Compound  Space group  System  Theory  Remark  Result
gas-phase DEA reaction CrOF3 + e⁻ → CrF3 + O⁻  -  -  r2SCAN-D4//ωB97X-D3(BJ)  not checked against measurements  thermodynamic threshold (T = 0 K) 3.15 eV
adlayer of NiCp on Si-terminated NiSi2(111)  -  A = 1.54 nm²  r2SCAN+rVV10//rev-vdW-DF2  not checked against measurements; at best metastable in rev-vdW-DF2  average formation energy per adsorbate at a coverage of 3.3 nm⁻², relative to bulk Ni and gas-phase CH4 and H2 5.65 eV; average formation energy per adsorbate at a coverage of 5.9 nm⁻², relative to bulk Ni and gas-phase CH4 and H2 6.80 eV
amorphous indium-zinc oxide (2:1 In:Zn)  -  O atom (bonded to 2 In and 1 Zn; 2.04 Å from the defect) at an O vacancy holding two H (charge +2; as one H on metal and a hydroxyl; the missing O was bonded to 4 In; nearest metals In at 2.1 Å, In at 2.2 Å, In at 2.7 Å, In at 3.1 Å and In at 3.5 Å)  r²SCAN  not checked against measurements; a learned potential made the glass; without the cell's charged background, about 0.2 eV higher per unit of positive charge; with the core hole its sign may differ  initial-state oxygen 1s core-electron binding energy minus its mean value in the film without defects 0.03 eV; change in the atom's initial-state O 1s binding energy on introducing the defect 0.49 eV
amorphous HfO2 with 6.7 OH groups/nm²  -  Cl atom (bonded to Zr; accepting 2 H bonds from O) of intact adsorbed ZrCl4, at a coverage of 0.84/nm²  r2SCAN+rVV10  one small patch, and a learned potential made the glass; a bond of the surface opens  d_Cl-Zr 2.50 Å; min. accepted H-bond length (H···A, donor O) 2.07 Å; perpendicular height above the outermost heavy atom of the adsorbate-free substrate 0.7 Å
process IrBr(CO)(g) + e⁻ → Ir(CO)(g) + Br⁺(g) + 2e⁻  -  -  ωB97M-V//ωB97X-D3(BJ)  not checked against measurements  thermodynamic threshold (T = 0 K) 14.60 eV
MoSi2  I4/mmm  random substitution of molybdenum by silicon, 17% of Mo sites, equivalent to 5.8 per 100 total lattice sites, no thermal vibrations, isotropic average  r2SCAN + Kubo-Greenwood on PBEsol geometries  not checked against measurements; the true value may be far higher, owing to localization; the host has few or slow carriers, so it may be off severalfold  residual electrical resistivity 341 uOhm cm; residual electrical resistivity normalized by defect concentration 59 μΩ cm per % of sites
In-Ga-Zn oxide (amorphous, 3:1:1 metal atomic ratio)  -  Ga atom (bonded to 4 O; 2.47 Å from the defect) at interstitial H (charge -1; as a hydroxyl; nearest metals Zn at 2.3 Å, Zn at 2.4 Å, Ga at 2.5 Å, Ga at 2.6 Å and In at 2.6 Å)  r²SCAN  such values missed their lab check; a learned potential made the glass; it may ionize in a larger cell; metals trap two of the electrons, and in HSE06 such forms are almost never as stable as charge +1  nuclear quadrupole coupling constant C_Q of ⁷¹Ga -18.7 MHz; quadrupole asymmetry parameter η 0.56
ZnO  -  (H_i + Cu_Zn) complex, charge +1, spin 1/2, about Cs symmetry, nucleus: Zn with 4 O at 1.97 to 2.02 Å, 3.56 Å from the atom with the most spin  r2SCAN on HSE06 geometries  -  ⁶⁷Zn quadrupolar coupling constant C_Q 6.92 MHz; Voronoi spin population of the atom 0.007 electrons
Ti2AlN  P63/mmc  vacancy-assisted Mo migration, occupying the Al lattice site, associated with a missing Al atom  r²SCAN  -  q_Bader(Mo) at the transition state -1.52 e; local magnetic moment on Mo in the transition state 0.0 μB; V_rel (saddle point) -1.1 Å3; minimum Mo-Ti distance at the transition state 2.52 Å; minimum Mo-Al distance at the transition state 2.59 Å
silanol-terminated SiO2(101) in the α-cristobalite structure, α_OH = 4.9 OH/nm² (single silanols only)  -  reaction O-Hf(C5H5)(NMe2)2* + NH3 → O-Hf(C5H5)(NH2)(NMe2)* + HNMe2 (co-reactant's ligand exchange; following O-H* + HfCp(NMe2)3 → O-Hf(C5H5)(NMe2)2* + HNMe2; the grafted Hf is bonded to one O of the surface), surface supercell of 1.63 nm²  RPBE//r2SCAN+rVV10  not checked against measurements; other bonds change too  energy of reaction between isolated reactants and isolated products -0.33 eV; energy change from separated reactants to products still adsorbed on the surface 0.44 eV; desorption energy of the gaseous product -0.77 eV
4H-SiC  P63mc  (V_Si + Ti_Si) complex, 4H polytype, charge -2, spin 1, on the hexagonal site of Si and the quasi-cubic site of Si, about Cs symmetry, nucleus: Si with 4 C at 1.83 to 1.91 Å, 1.83 Å from the atom with the most spin, mean of 2 alike, the highest in isotropic coupling's size of 3 such  HSE  the isotropic part lacks core polarization  ²⁹Si principal hyperfine coupling constant (smallest in magnitude) 12.8 MHz; intermediate-magnitude principal value of the ²⁹Si hyperfine tensor 12.9 MHz; largest-magnitude principal component of A(²⁹Si) 13.2 MHz
cluster of 3 Al atoms on the bare InP(110) surface  -  no reaction with the surface  rev-vdW-DF2  the same calculation in r2SCAN+rVV10 missed its lab check; may include a change of the surface itself; the flat form isn't level  energy of the heaped or upright form less the flat-lying form 1.10 eV
cleavage of the Si–O bond in Si(CH3)3-OSi(OH)3 (a model cluster for a silylated oxide or low-k dielectric) by aqueous NH2O⁻  -  microsolvated by 3 extra waters, 1 mol/L etchant, associative route  ωB97M-V/C-PCM//B3LYP-D4  this method missed its lab check  Gibbs energy of activation at 25 °C taken as the largest increase from the reactants or any preceding minimum 106.1 kJ mol⁻¹; log10 k (Eyring, per bond, k in s⁻¹, 25 °C, 1 M etchant) -5.8
CHCHCHCHCH/Cu(111) adsorption system  -  -  RPBE//rev-vdW-DF2  the same calculation in rev-vdW-DF2 missed its lab check  formation energy referenced to gas-phase CH4 and H2 8.57 eV
Ga3≡N• dangling bond near the Al2SiO5/GaN(0001) interface  -  1.1 Å into the GaN from interface 2, the N face, (000-1), of GaN against Al2SiO5, total charge +1, reaction: among the atoms of N-H + H on an anion, a step that breaks N-H, Al-O, O-H, O-Al, Al-O and Al-O and forms N-H, Al-O, O-Al, Al-O, O-Al and O-H  r2SCAN + harmonic transition-state theory  one path at one site in one model; a more direct path may be much lower; an end point may not be fully relaxed; more than one step, with one saddle converged; only H's modes are counted; no tunnelling; not checked against measurements  kinetic isotope effect on the reverse rate constant, k_H/k_D, at 125 °C 4.3; kinetic isotope effect on the reverse rate constant, k_H/k_D, at 400 °C 2.6
Si(111) with top-site H termination (one H per top Si atom) and 5.2 F per nm² substituted for H  -  removal of one surface atom as SiF(g), cell area 1.15 nm²  HSE06//r2SCAN+rVV10  not checked against measurements; an upper bound  lowest-energy removal cost among the sites examined, any ligands taken off the surface 6.14 eV